DFT results

- reaction Ni(EtCp)* → Ni* + (EtCp)* on Al-terminated NiAl(100): r2SCAN+rVV10//rev-vdW-DF2 (remark: this method puts whole depositions too far uphill) reaction energy with each species adsorbed separately 0.27 eV
- La on the Al site at the 180° domain boundary on the (101̄0) plane in wurtzite AlN, IDB* zigzag inversion boundary, net charge 0 on the defect, defect density on the wall 1 per 185 Å², wall moving as a whole flat front: r2SCAN+rVV10 (remark: not checked against measurements; the path didn't fully converge) Ea for the wall step through the defect, easier direction 6.022 eV, barrier to the wall stepping through the defect in the less favourable direction 6.137 eV, Ea for domain-wall motion past the defect (overall, easy direction) 6.182 eV, overall activation energy for the domain wall to cross the defect, harder direction 6.254 eV
- amorphous gallium zinc oxide with an atomic Ga:Zn ratio of 2:1, Ga atom (bonded to 4 O; 3.77 Å from the defect) at an O vacancy (charge +2; the missing O was bonded to 2 Ga and 1 Zn; nearest metals Ga at 2.0 Å, Ga at 2.3 Å, Zn at 2.5 Å, Ga at 3.1 Å and Ga at 3.4 Å): r2SCAN (remark: not checked against measurements; a learned potential made the glass; includes a lasting rearrangement of the glass; without the cell's charged background, about 0.2 eV higher per unit of positive charge; with the core hole its sign may differ) Ga 1s XPS binding energy shift (initial-state approximation) referenced to the mean of all Ga sites in the defect-free film 0.10 eV, initial-state Ga 1s core-level binding energy shift relative to the same atom in the defect-free structure -0.12 eV
- MgO (space group Fm-3m), vanadium (V, which isn't a vacancy) on Mg's site, charge +2, spin 1/2, about D4h symmetry, nucleus: O with 1 V at 1.90 Å and 5 Mg at 2.16 to 2.37 Å, 1.9 Å from the atom with the most spin, mean of 2 alike: r2SCAN on HSE06 geometries (remark: in a test radical the isotropic part was over 25% off the all-electron value) isotropic part of the ¹⁷O hyperfine tensor 3.81 MHz, axial component of the ¹⁷O hyperfine tensor, (A∥ − A_iso)/2 -0.23 MHz
- Gd-doped antipolar orthorhombic Pbca HfO₂ with 12.5% Gd on the cation sites and 3.12% charge-compensating O vacancies on the O sites, epitaxial constraint: polar phase (001), biaxial strain -2%, orientation of lowest energy for this phase, 1 SQS, Hf₂₈Gd₄O₆₂: r2SCAN (remark: not checked against measurements) minimum pseudocubic lattice parameter 4.976 Å, pseudocubic lattice parameter bpc, with apc ≤ bpc ≤ cpc 5.168 Å, max(apc, bpc, cpc) 5.292 Å
- amorphous gallium zinc oxide with an atomic Ga:Zn ratio of 1:2, O atom (bonded to 1 Ga and 2 Zn at 1.81 to 2.10 Å), pristine, quenched model 4: LAK on r2SCAN geometries (remark: such values missed their lab check; a learned potential made the glass) C_Q(¹⁷O) -2.57 MHz
- diamond cubic Si (space group Fd-3m), Bi on Si's site next to interstitial F, in its lowest form at each charge: r2SCAN (remark: the pair may not be bound) minimum principal component of the elastic dipole tensor, charge state +2, Fermi level at the valence band maximum (positive for expansion) 13.9 eV, second-largest principal value of the elastic dipole tensor Pij at q = +2 with the Fermi level at the valence band edge (positive sign for expansion) 13.9 eV, largest eigenvalue of the defect force-dipole tensor at charge +2, with the Fermi level at the valence band edge (positive when the defect expands the lattice) 25.6 eV
- reaction Zr(CH3O)(MeCp)2(CH3)(g) + 3 SiH2I2(g) → ZrSi2(s) + MeCpH(g) + cyclo[C(CH2)CHCHCHCH](g) + SiI4(g) + 1/2 C2H4(g) + HCHO(g) + 3 H2(g) + 2 HI(g), MeCpH: 1-methylcyclopentadiene: rev-vdW-DF2 (remark: this method missed its lab check, putting depositions too far uphill) ΔE_rxn (electronic) 5.54 eV, ΔG_rxn (200 °C, each gas at 1 bar) 1.73 eV, ΔG_rxn (300 °C, each gas at 1 bar) 1.05 eV, ΔG_rxn (400 °C, each gas at 1 bar) 0.37 eV
- amorphous phase of In-Ga-Zn-O with 1:3:2 cation stoichiometry, Zn atom (bonded to 6 O; to 5 O without the defect; 3.84 Å from the defect) at an O vacancy (charge +2; the missing O was bonded to 2 Ga and 1 Zn; nearest metals Ga at 1.9 Å, Zn at 2.1 Å, Ga at 2.6 Å, Ga at 3.2 Å and Zn at 3.3 Å): LAK on r2SCAN geometries (remark: such values missed their lab check; a learned potential made the glass) ⁶⁷Zn quadrupolar coupling constant C_Q 23.4 MHz
- amorphous Ga-Zn oxide (Ga:Zn = 1:1), O atom (bonded to 3 Ga; 2.60 Å from the defect) at interstitial H (charge -1; as H on metal; nearest metals Zn at 1.6 Å, Zn at 1.7 Å, Ga at 3.2 Å, Ga at 3.2 Å and Ga at 3.5 Å): r2SCAN (remark: such values missed their lab check; a learned potential made the glass; usually not the lowest form at this charge; includes a lasting rearrangement of the glass) C_Q(¹⁷O) 6.16 MHz, quadrupole asymmetry parameter η 0.33
- the reaction AlH(CH3)2* → Al(CH3)2* + H* on Al/Co-terminated CoAl(110) precovered with 14.3 Al per nm², 0.91 nm² cell: harmonic transition-state theory on optB88-vdW//rev-vdW-DF2 (remark: the same calculation in rev-vdW-DF2 missed its lab check on clean surfaces' barriers) log10 of the reactive sticking probability at 300 °C 0.0
- zinc-blende GaAs (space group F-43m), Ga on As's site next to N on As's site, charge -1, spin 1/2, about C1 symmetry, nucleus: Ga with 1 N at 2.07 Å, 1 Ga at 2.43 Å and 2 As at 2.56 to 2.59 Å, 2.43 Å from the atom with the most spin: PBEsol on HSE06 geometries N↑ − N↓ in the atom's Voronoi cell 0.029 electrons
- InGaZnO₄:Re (R3m, 11.1% substitution on the Zn site, [Re] = 1.4×10²¹ cm⁻³), structure with Ga and Zn occupying different layers, periodically repeated neutral dopant, undoped r2SCAN lattice parameters, site symmetry 1, scalar-relativistic: HSE06 on r2SCAN geometries (remark: not checked against measurements) calculated energy gap of the pure host crystal 2.995 eV
- reaction Ir(EtCp)(chd)* → Ir(cyclo[C(CH2CH2)CHCHCHCH])(chd)* + H* on Ir(100), chd: 1,3-cyclohexadiene: RPBE//rev-vdW-DF2 ETS − E(gas-phase reactant) 1.20 eV
- the reaction CH3CCH* → CH2CCH* + H* on Al-terminated Ni2Al3(10-11): harmonic transition-state theory on rev-vdW-DF2 (remark: this method missed its lab check on barriers) log10(kf/s⁻¹) at 200 °C 2.1, log10(kf/s⁻¹) at 300 °C 4.0, log10(kf/s⁻¹) at 400 °C 5.3, 300 °C reverse rate constant per site at unit coverages, log10(k/s⁻¹) 2.4, log10 of the reactive sticking probability at 300 °C 0.0
- amorphous phase of In-Ga-Zn-O with 2:1:1 cation stoichiometry, O atom (bonded to 2 In, 1 Ga and 1 Zn; 3.03 Å from the defect) at an O vacancy holding one H (charge -1; as H on metal; the missing O was bonded to 1 In, 1 Ga and 1 Zn; nearest metals Ga at 1.5 Å, In at 1.8 Å, Zn at 2.1 Å, In at 3.6 Å and In at 3.6 Å): HSE06 on r2SCAN geometries (remark: such values missed their lab check; a learned potential made the glass; it may ionize in a larger cell; metals trap two of the electrons, and in HSE06 such forms are almost never as stable as charge +1) C_Q(¹⁷O) -0.68 MHz
- hydroxylated (101) face of α-cristobalite SiO₂ with 4.9 OH nm⁻² present as single silanols, band of the bend of OH bonded to Hf and Si (mixed with the Si-O stretch of OH bonded to Si; bend of OH bonded to Si; the higher in wavenumber of 2 such; 2 modes per cell) at the reacting site before the step Hf-O-H* + SiH(NMe2)3 → Hf-O-SiH(NMe2)2* + HNMe2 (earlier: HfCl4 binds at O-H and loses Cl as HCl, then H2O replaces the grafted group's Cl with OH, releasing HCl (three times)), in-plane cell area of 1.6 nm²: rev-vdW-DF2 (remark: such values missed their lab check in r2SCAN+rVV10) intensity-weighted harmonic frequency ΣI_iω_i/ΣI_i 980 cm^-1
- sinoite (Si₂N₂O), nitrogen antisite on the oxygen site next to boron replacing silicon, charge -1, spin 1/2, about C1 symmetry, nucleus: N with 1 B at 1.60 Å and 2 Si at 1.70 to 1.71 Å, 2.43 Å from the atom with the most spin: DD-PBE0 on HSE06 geometries ¹⁴N Fermi contact hyperfine constant 16.0 MHz, ¹⁴N dipolar HFCC A_dip (A∥ = A_iso + 2A_dip) 3.03 MHz, ¹⁴N NQCC -2.26 MHz, N↑ − N↓ in the atom's Voronoi cell 0.055 electrons
- N on O's site near the interface of amorphous Al2O3 on amorphous In3GaZn2O8, 2.4 Å into the amorphous In3GaZn2O8 from interface 1, at a site bonded to 2 Ga + 1 Zn: HSE06 (remark: one site in one model; includes a wider rearrangement of the stack; not converged with the cell's size; its depth differs with its charge; this method missed its lab check) effective correlation energy U for defect charge q = +4 -0.06 eV
- amorphous phase of In-Ga-Zn-O with 4:1:1 cation stoichiometry, O atom (bonded to 1 In and 3 Zn at 1.92 to 2.12 Å), pristine, quenched model 7: r2SCAN with semicore states (remark: such values missed their lab check; a learned potential made the glass) C_Q(¹⁷O) 3.46 MHz
- orthorhombic MoN (space group Pnma), cadmium replacing nitrogen, Δμi ≤ 0 and vacancy E_f ≥ 0 as the only bounds on the rich limits, no limits from other compounds: r2SCAN (remark: not checked against measurements; the perfect host can distort, which makes this less sure) solution energy of Cd under Mo-rich conditions, relative to bulk Cd 8.09 eV, solution energy of Cd under N-rich conditions, relative to bulk Cd 9.11 eV
- amorphous InGaZnO₄ with a surface OH density of 6.9 nm⁻², surface In atom (bonded to 5 O; 3.8 Å below the adsorbate-free surface's top heavy atom) beside the adsorbed product of the step O-H* + O-AlMeCl* → (O)2AlCl* + CH4 (earlier: AlMe2Cl monomer binds at O-H and loses Me as CH4), coverage 0.86 × 10¹⁴ cm⁻²: r2SCAN on r2SCAN+rVV10 geometries (remark: one small patch, and a learned potential made the glass; the surface is metastable, as it has a lower form; the product may have lower forms) Bader effective charge of indium in the ground state 1.90 e, QTAIM charge of In in the presence of the core hole, including the hole's charge 2.30 e
- the gas-phase protolysis In(CH3)2F + HF → In(CH3)F2 + CH4: ωB97X-D3(BJ) In-F distance (new bond, first product) 1.95 Å, In–F Mayer bond order in the first product (new bond) 0.84, Hirshfeld charge of In in the first product 0.81 e, d(H–C) of the new bond in the second product 1.10 Å, H–C Mayer bond order in the second product (new bond) 1.00
- the intermediate in the aqueous cleavage of the Si-N bond of Si(OSiH3)3-NHSiH3 (a cluster model of silicon oxynitride) by HF with HCl, 3 further explicit waters, etchant at 1 mol/L, its parts already together, associative path; at this point: adduct: ωB97M-V/SMD//B3LYP-D4 WBI of the Si–N bond to the leaving group 0.44, net atomic charge of the silicon centre from intrinsic atomic orbitals 1.88 e, IAO charge on the leaving N -0.93 e, Si-F WBO (newly formed bond) 0.49